Calculated properties

Task: estimate the PBE0 result for Rb₂CuAuI₆ (space group I4/mmm).
Answer: theoretical Eg 2.06 eV

Q: What does HSE06 give for a neutral S vacancy (site 1 of 8) in a sheet of PtSnNb2S8 (36-atom cell)?
A: The mean density of states in a window of roughly ±0.4 eV centred on EF is 0.166 states/eV per atom.

Task: estimate the GGA-PBEsol result for Ru₂AgCu₃ (space group Amm2).
Answer: elastic-constant Debye temperature TD 316.7 K

Q: What does GGA-PBEsol give for Fe_Rh (next to 3 Pt, 6 Rh and 3 Ru) in Ru₇Rh₂Pt₅ (space group P3m1) (x_Fe = 16.7%) (remark: doubtful)?
A: The total spin magnetic moment of the cell is 2.603 Bohr magnetons.

Task: estimate the rev-vdW-DF2 result for Ac₂SiBr₂ (space group P3̄m1) (remark: doubtful: it includes the strain energy of another functional's geometry).
Answer: formation enthalpy -1.54 eV atom⁻¹

Q: What does r²SCAN give for neutral V_Pd (9-fold site) in MgZrPd (space group P31m) (27-atom cell, μi = μi(pure element))?
A: The defect formation enthalpy ΔHf is 2.91 eV.

Q: What does r²SCAN give for Pt₂Co₂SiGe (space group P4mm)?
A: The lattice parameter a is 3.592 Å and the c is 6.125 Å.

Task: estimate the HISS result for the (101) surface of HfTa₄Nb₅ (space group P4/mmm) (6.4 Å thin film).
Answer: electron work function 3.83 eV

Q: What does HSE06 give for Cl substituting for Br in a sheet of ZrS2Br2 (25% Cl) (remark: doubtful: the result may have an error that comes from the set-up or the analysis)?
A: The electron affinity is 4.32 eV.

Task: estimate the r2SCAN+rVV10 result for Ca₂MnI₆ (space group R3̄) (remark: doubtful).
Answer: hole effective mass (harmonic mean over directions) 2.780 mₑ

Q: What does HSE06 give for vanadium trioxide (space group R3̄)?
A: The largest atomic spin magnetic moment is 1.726 Bohr magnetons.
In experiments on V2O3 (monoclinic, C2/c), the ordered moment is 1.2 μB (for V, low-temperature insulating phase).

Task: estimate the GGA-PBEsol result for Nb substituting for Zr in a sheet of Hf2ZrS4Se2 (1 in 4).
Answer: energy of substitution 2.06 eV